Computed values

Q: What does PBEsol on HSE06 geometries give for the (In_Hf–Li_i) defect complex in monoclinic hafnium dioxide (space group P2_1/c, #14) (charge -1, spin 1/2, about C1 symmetry, nucleus: Hf with 7 O at 2.04 to 2.24 Å, 3.31 Å from the atom with the most spin) (remark: this charge is never the stable one)?
A: The spin-up minus spin-down electron count in the atom's Voronoi cell is 0.041 electrons.

Q: What does r2SCAN on HSE06 geometries give for the (N_C–V_Si) defect complex in 3C-silicon carbide (3C polytype, charge -1, spin 1, about C3v symmetry, nucleus: C with 4 Si at 1.88 to 1.91 Å, 2.97 Å from the atom with the most spin, mean of 6 alike)?
A: The spin-up minus spin-down electron count in the atom's Voronoi cell is 0.032 electrons.

Task: estimate the DD-PBE0 on HSE06 geometries result for the (Au_Si–Bi_Si) defect complex in silicon (charge -1, spin 1/2, about C1 symmetry, nucleus: Si with 3 Si at 2.32 to 2.36 Å and 1 Au at 2.37 Å, 3.91 Å from the atom with the most spin).
Answer: spin-up minus spin-down electron count in the atom's Voronoi cell 0.159 electrons